Computed values

| crystal | space group | system | theory | remark | result | observed |
|---|---|---|---|---|---|---|
| ZrScN | P-6m2, No. 187 | biaxial ε_∥ = +1.5%, (11-20) plane | DFT (r2SCAN) | - | (11-20) out-of-plane strain -0.601 % | - |
| PdRb2SeS | C2/m, No. 12 | - | hybrid DFT (HSE06) | doubtful | harmonic mean of the directional hole effective masses 1.158 m₀ | - |
| titanium monosulfide | P-6m2, No. 187 | [1-100], [0001] shear strain component = +2.25% | GFN1-xTB (tight binding) | - | density of states within about 0.2 eV of the Fermi energy 2.178 states/eV per atom; average Fermi velocity 0.588 10⁵ m/s; E_strained − E_unstrained 1.266 meV/atom; shear stress τ 1.058 GPa | - |
| Ag2BaBr8 | I422, No. 97 | under uniaxial strain of +1% in the [110] direction | r²SCAN50+SOC | doubtful: it relaxed to a cell whose proportions differ from the given one's by over 8% | E_strained − E_unstrained 0.218 meV/atom; axial stress under uniaxial loading (tensile positive) 0.202 GPa | - |
| NiCoB2 | Amm2, No. 38 | - | PET-OMat-S (machine-learned potential) | - | E_form -0.29 eV atom⁻¹ | - |
| Sn3Ge2Si | Imm2, No. 44 | - | r²SCANh | - | calculated smallest direct gap 0.451 eV | - |
| BaAsO3 | Fm-3m, No. 225 | - | HLE17 | - | electron band mass 0.26 m₀ | - |
| ordered Sn0.4Si0.6 | Imm2, No. 44 | - | SOGGA11 | - | average volume per atom 25.4 Å³/atom | - |
| ordered AlSb0.6As0.4 | Cm, No. 8 | (001) biaxial strain, ε_∥ = +2.25%, ε_⊥ = 0 | hybrid DFT (HSE06) | without LO-TO splitting | top zone-centre optical mode 335 1/cm | - |
| AuGaTeSe | I212121 | - | vdW-DF3-opt2 | - | E_form -0.19 eV atom⁻¹ | - |
| NaK3Rb2O2Te | Pmm2, No. 25 | - | SevenNet-0 (machine-learned potential) | - | bulk modulus B 18 GPa | - |
| GaIrRuV | F-43m, No. 216 | - | hybrid DFT (HSE06) | - | bulk modulus B 272 GPa | - |
| ZrNa2Br6 | Fm-3m, No. 225 | - | r²SCAN+D3(BJ) | - | E_form -1.77 eV atom⁻¹ | - |
| Ba2N2F | C2/c, No. 15 | (001) biaxial strain, ε_∥ = +2%, ε_⊥ = 0 | DFT (PBEsol) | without LO-TO splitting | top zone-centre optical mode 1317 1/cm | - |
| AgSr4As | P2/m, No. 10 | using the Ba4AgAs cell parameters | HISS | - | calculated bandgap 0.00 eV | - |
| W3Ge4Si2 | C222 | - | hybrid DFT (HSE06) | doubtful: it includes the strain energy of another functional's geometry | E_form 0.02 eV atom⁻¹ | - |
| Al2ZrSi | I4/mmm, No. 139 | - | SevenNet-l3i5 (machine-learned potential) | - | E_form -0.49 eV atom⁻¹ | - |
| Pd2Ta3 | I4/mmm, No. 139 | - | r²SCAN+SOC | - | density of states within about 0.2 eV of the Fermi energy 0.659 states/eV per atom | - |
| ZnGa2Te4 | P-42m | - | hybrid DFT (HSE06) | - | calculated bandgap 1.42 eV | ZnGa2Te4 (defect chalcopyrite, I-4): band gap = 1.35 eV (298 K, structure assignment uncertain) |
| GdNaSe2 | R-3m, No. 166 | - | DFT (PBEsol) | without LO-TO splitting | top zone-centre optical mode 182 1/cm | - |
| ZnIn2GeN4 | I-4, No. 82 | - | hybrid DFT (HSE06) | - | crystal density 6.628 g/cm³; mean nearest-neighbor separation 1.964 angstrom; length of lattice vector a 4.744 angstrom; unit-cell parameter c 9.434 angstrom; mean distance d_avg of the 4 nearest atoms from the In site 2.148 angstrom | - |
| Pd4Si | Cmmm, No. 65 | - | hybrid DFT (HSE06) | without LO-TO splitting | top zone-centre optical mode 361 1/cm | - |
| Al2GaAuLa | Imm2, No. 44 | - | DFT (PBEsol) | - | frequency of the lowest Γ-point optical mode (negative values denote imaginary frequencies) 67.60 1/cm; total EPC strength λ 0.250; electronic mean free path ℓ at 300 K 13.94 nm | - |
| AgNa2LiI4 | I-42m, No. 121 | - | MS-B86bl | - | electron band mass 0.38 m₀ | - |